First-principles data

## Ag₇O₄PTe₂ (space group R3)
HSE06 results
calculated VBM–CBM gap: 1.6 eV